compound	case	functional	remark	result
the reaction Al(CH3)I* → AlI* + CH3* on Mo(321)	-	harmonic transition-state theory on r2SCAN+rVV10//rev-vdW-DF2	the same calculation in rev-vdW-DF2 missed its lab check on barriers; no saddle, as the path falls straight to the products; a reactant or product has no intact minimum	log10 of the reverse reaction rate per site in s⁻¹ at unit coverages and 300 °C 2.6
surface reaction between Al(CH3)3* and RuCl2(CO)3* giving Al(CH3)3Cl* and RuCl(CO)3* on ruthenium (0001)	-	harmonic transition-state theory on RPBE//rev-vdW-DF2	a bond is so stretched that an adsorbate may be little more than its pieces; only an estimate, as no saddle converged; further bonds break past the saddle	log10 of the reverse reaction rate per site in s⁻¹ at unit coverages and 300 °C 0.2
formation of 2 H* from surface-bound H$_2$ on the (111) facet of Ir with an adlayer of 3.1 acetylacetonate ligands per nm²	1.61 nm² cell, acac: acetylacetonate	harmonic transition-state theory on optB88-vdW//rev-vdW-DF2	the same calculation in rev-vdW-DF2 missed its lab check on clean surfaces' barriers; the layer rearranges into a lower form than its reference; the layer has a lower arrangement that the search missed; the search may have missed a lower arrangement of the layer; no saddle, as the path falls straight to the products	log10 of the reverse reaction rate per site in s⁻¹ at unit coverages and 300 °C 8.1
elementary step Al(CH$_3$)$_3$Cl* + Ti(CH$_3$)Cl$_2$* → Ti(CH$_3$)$_2$Cl$_2$* + Al(CH$_3$)$_2$Cl* on the Al-terminated (110) surface of γ-TiAl	-	harmonic transition-state theory on r2SCAN+rVV10//rev-vdW-DF2	the same calculation in rev-vdW-DF2 missed its lab check on barriers; the saddle is only one stage's, and another may be higher; DFT didn't follow the whole path; the slab's lower magnetic state isn't used	log10 of the reverse reaction rate per site in s⁻¹ at unit coverages and 300 °C 2.8
adsorbed MoO$_2$Br$_2$ + adsorbed H → adsorbed MoO$_2$Br + adsorbed HBr on Si-terminated tetragonal MoSi$_2$(112)	-	harmonic transition-state theory on r2SCAN+rVV10//rev-vdW-DF2	the same calculation in rev-vdW-DF2 missed its lab check on barriers; the surface itself rearranges	log10 of the reverse reaction rate per site in s⁻¹ at unit coverages and 300 °C 6.9
the reaction TiCpCl3* + Si* → TiCpCl2* + SiCl* on Si-terminated C49-TiSi2(021) (axes a < c < b)	-	harmonic transition-state theory on rev-vdW-DF2	this method missed its lab check on barriers; the surface itself rearranges; a lower path, on which other bonds change too, may exist; the barrier may be too low, as DFT didn't follow the whole path	log10 of the reverse reaction rate per site in s⁻¹ at unit coverages and 300 °C -5.4
*SiH$_2$OCH$_3$ → *CH$_3$O + *SiH$_2$ on the Si-terminated (10$\bar{1}$2) facet of TaSi$_2$	-	harmonic transition-state theory on r2SCAN+rVV10//rev-vdW-DF2	the same calculation in rev-vdW-DF2 missed its lab check on barriers	log10 of the reverse reaction rate per site in s⁻¹ at unit coverages and 300 °C 8.5
*SiH$_3$N(C(CH$_3$)(NCH$_3$))(CH$_3$) → *Me-amd + *SiH$_3$ on CoSi$_2$(111) (Si-term.)	Me-amd: N,N'-dimethylacetamidinate	harmonic transition-state theory on RPBE//rev-vdW-DF2	-	log10 of the reverse reaction rate per site in s⁻¹ at unit coverages and 300 °C -6.0; log10 of the reactive uptake coefficient per gas-surface collision at T = 300 °C -19.3
the reaction WCl4* → WCl3* + Cl* on Si-terminated tetragonal WSi2(112)	-	harmonic transition-state theory on RPBE//rev-vdW-DF2	no saddle, as the path falls straight to the products; a reactant or product has no intact minimum	log10 of the reverse reaction rate per site in s⁻¹ at unit coverages and 300 °C -5.7
dissociation of adsorbed HF into F* and H* on Rh(111) at a F precoverage of 13.9 nm⁻²	simulation cell of 1.01 nm² in the surface plane	harmonic transition-state theory on rev-vdW-DF2	this method missed its lab check on clean surfaces' barriers; an adsorbed atom has sunk below the surface; the products may have a lower form, or attract	log10 of the reverse reaction rate per site in s⁻¹ at unit coverages and 300 °C 13.1
the reaction SiBr4* → SiBr3* + Br* on W(110)	-	harmonic transition-state theory on r2SCAN+rVV10//rev-vdW-DF2	the same calculation in rev-vdW-DF2 missed its lab check on barriers; it probably has a faster way to split; no saddle, as the path falls straight to the products; a reactant or product has no intact minimum; further bonds break past the saddle	log10 of the reverse reaction rate per site in s⁻¹ at unit coverages and 300 °C 9.7
SiCl$_3$OH* dissociation to SiCl$_2$OH* + Cl* over the Ru/Si-terminated CsCl-type RuSi(110) slab	-	harmonic transition-state theory on RPBE//rev-vdW-DF2	-	log10 of the reverse reaction rate per site in s⁻¹ at unit coverages and 300 °C -2.0; log10 of the reactive uptake coefficient per gas-surface collision at T = 300 °C -17.7
reaction Al(CH2CHCH2)(N(CH3)2)2* → Al(N(CH3)2)2* + CH2CHCH2* on Al/Co-terminated CoAl(110)	-	harmonic transition-state theory on rev-vdW-DF2	this method missed its lab check on barriers	log10 of the reverse reaction rate per site in s⁻¹ at unit coverages and 300 °C 6.3; log10 of the reactive uptake coefficient per gas-surface collision at T = 300 °C 0.0
step Ta(CH$_3$)Br$_4$* + H* → TaBr$_4$* + CH$_4$* on Al$_3$Ta(110) with Al termination	-	harmonic transition-state theory on r2SCAN+rVV10//rev-vdW-DF2	the same calculation in rev-vdW-DF2 missed its lab check on barriers	log10 of the reverse reaction rate per site in s⁻¹ at unit coverages and 300 °C -6.4
reaction SiCl$_2$I$_2$(a) → SiCl$_2$I(a) + I(a) on δ-Ni$_2$Si(100), Ni termination, b < a < c axis convention	-	harmonic transition-state theory on optB88-vdW//rev-vdW-DF2	the same calculation in rev-vdW-DF2 missed its lab check on barriers; a bond is so stretched that an adsorbate may be little more than its pieces; the barrier may be too low, as DFT didn't follow the whole path	log10 of the reverse reaction rate per site in s⁻¹ at unit coverages and 300 °C -5.2
formation of Al(CH$_3$CH(CH$_2$)CH$_3$)I* and I* from Al(CH$_3$CH(CH$_2$)CH$_3$)I2* on the Al$_3$Ti(110) surface terminated by aluminum	-	harmonic transition-state theory on r2SCAN+rVV10//rev-vdW-DF2	the same calculation in rev-vdW-DF2 missed its lab check on barriers	log10 of the reverse reaction rate per site in s⁻¹ at unit coverages and 300 °C 11.6; log10 of the reactive uptake coefficient per gas-surface collision at T = 300 °C 0.0
CH$_3$CH(CH$_3$)CH$_3$(a) → CH$_3$CH(CH$_2$)CH$_3$(a) + H(a) on the Al-terminated (100) face of RuAl	-	harmonic transition-state theory on RPBE//rev-vdW-DF2	-	log10 of the reverse reaction rate per site in s⁻¹ at unit coverages and 300 °C -0.3; log10 of the reactive uptake coefficient per gas-surface collision at T = 300 °C -18.7
MoO(NH$_2$)Cl$_4$* dissociation to MoOCl$_4$* + NH$_2$* on β-Mo$_2$N(001) (Mo/N termination)	-	harmonic transition-state theory on r2SCAN+rVV10//rev-vdW-DF2	the same calculation in rev-vdW-DF2 missed its lab check on barriers; the barrier may be too low, as DFT didn't follow the whole path	log10 of the reverse reaction rate per site in s⁻¹ at unit coverages and 300 °C -6.7
reaction Ir(C2H4)2(Cp)* → Ir(cyclo[CCHCHCHCH])(C2H4)2* + H* on Si-terminated IrSi(011) (axes b < a < c)	-	harmonic transition-state theory on RPBE//rev-vdW-DF2	-	log10 of the reverse reaction rate per site in s⁻¹ at unit coverages and 300 °C -2.7; log10 of the reactive uptake coefficient per gas-surface collision at T = 300 °C -16.1
*SiCl$_3$N(CH$_3$)$_2$ → *SiCl$_2$N(CH$_3$)$_2$ + *Cl on the Co/Si-terminated CoSi(100) facet	-	harmonic transition-state theory on r2SCAN+rVV10//rev-vdW-DF2	the same calculation in rev-vdW-DF2 missed its lab check on barriers; DFT didn't follow the whole path; the slab's lower magnetic state isn't used	log10 of the reverse reaction rate per site in s⁻¹ at unit coverages and 300 °C -2.6; log10 of the reactive uptake coefficient per gas-surface collision at T = 300 °C -0.1
reaction Cu(cyclo[CH2CH2CHCHCH2CHCHCH])* → Cu* + cyclo[CH2CH2CHCHCH2CHCHCH]* on Al-terminated θ-CuAl2(001)	-	harmonic transition-state theory on optB88-vdW//rev-vdW-DF2	the same calculation in rev-vdW-DF2 missed its lab check on barriers; the surface itself rearranges; the saddle has no imaginary mode on a rigid slab	log10 of the reverse reaction rate per site in s⁻¹ at unit coverages and 300 °C 10.0
the reaction Sc(cyclo[CCHCHCHCH])* → Sc* + cyclo[CCHCHCHCH]* on Al/Sc-terminated Al3Sc(111) precovered with 13.8 Al per nm²	1.16 nm² cell	harmonic transition-state theory on RPBE//rev-vdW-DF2	DFT didn't follow the whole path	log10 of the reverse reaction rate per site in s⁻¹ at unit coverages and 300 °C 9.8
elementary reaction chain-C6* → CCCC* + C2* on NiSi(111) (Ni/Si termination)	chain-C6: a chain of bare carbon atoms	harmonic transition-state theory on optB88-vdW//rev-vdW-DF2	the same calculation in rev-vdW-DF2 missed its lab check on barriers; the saddle has no imaginary mode on a rigid slab; the barrier may be too low, as DFT didn't follow the whole path	log10 of the reverse reaction rate per site in s⁻¹ at unit coverages and 300 °C -0.9
the reaction AlHI* → AlH* + I* on Cu(111)	-	harmonic transition-state theory on RPBE//rev-vdW-DF2	-	log10 of the reverse reaction rate per site in s⁻¹ at unit coverages and 300 °C 11.8